Calculations on Ge$_5$Sb$_3$ (Pm$\bar{3}$m) with LDA (VWN) (remark: doubtful: it includes the strain energy of another functional's geometry) yield an enthalpy of mixing ΔH$_{mix}$ with respect to pure R$\bar{3}$m antimony and R$\bar{3}$m germanium of 24.74 meV atom⁻¹.
With DFT (PBEsol), we obtain for Ge$_7$Sb (R3m) (remark: doubtful: the cell and its end members may not have kept one structure) an enthalpy of mixing ΔH$_{mix}$ with respect to pure R$\bar{3}$m antimony and R$\bar{3}$m germanium of 40.17 meV atom⁻¹.
With LDA (VWN), we obtain for GeSb$_3$ (R$\bar{3}$m) (remark: doubtful: it includes the strain energy of another functional's geometry) an enthalpy of mixing ΔH$_{mix}$ with respect to pure R$\bar{3}$m antimony and R$\bar{3}$m germanium of 29.43 meV atom⁻¹.